Within PBEsol, SrAl$_4$S$_7$ (C2/c, No. 15) (uniaxial strain ∥ [010]: +1%) is found to have a volume of 24.0 Å³/atom.
Within MS-B86bl, Co3Si (P63/mmc) (+1.2% uniaxial strain along [0001]) is found to have a volume of 10.2 Å³/atom.